Calculated properties

Crystal; Symmetry; Functional; Remark; Energy of formation [eV per atom]
Cd2Si2As3Br3; Cm; DFT (LDA); doubtful: it includes the strain energy of another functional's geometry; -0.33
Mg3Ag2P2S; P4/mmm; DFT-PBEsol; -; -0.51
thallium gallium sulfide TlGaS2; P-6m2; SevenNet-0 (machine-learned potential); doubtful: it includes the strain energy of another functional's geometry; -0.35
MoGeSi; I4mm; DFT-r2SCAN; -; -0.26